- amorphous In-Ga-Zn oxide (In:Ga:Zn = 3:1:1), O atom (neighbours Zn at 1.96 Å (which has 4 O), In at 2.13 Å (6 O), In at 2.13 Å (6 O), In at 2.18 Å (6 O)), defect-free, quenched sample 6, 1 eV broadening, energy scale calibrated to ZnO's measured peak: r2SCAN with a full core hole (remark: not checked against measurements; a learned potential made the glass) oxygen K-edge photoabsorption cross section at peak 1 of 2 0.92 Mb, O K-edge XAS peak cross-section (peak 2 of 2) 1.02 Mb
- amorphous phase of In-Ga-Zn-O with 4:1:1 cation stoichiometry, O atom (neighbours In at 2.14 Å (which has 5 O), In at 2.20 Å (6 O), In at 2.26 Å (6 O), In at 2.27 Å (5 O); 3.6 Å from the defect) at an O vacancy (charge +2; the missing O was bonded to 3 In; nearest metals In at 2.3 Å, In at 2.4 Å, In at 2.8 Å, In at 3.6 Å and In at 3.6 Å), convolved with a 1 eV broadening function, energies calibrated on the observed peak of ZnO: r2SCAN with half a core hole (remark: not checked against measurements; a learned potential made the glass; includes a lasting rearrangement of the glass) oxygen K-edge photoabsorption cross section at peak 1 of 2 1.00 Mb, O K-edge XAS peak cross-section (peak 2 of 2) 1.04 Mb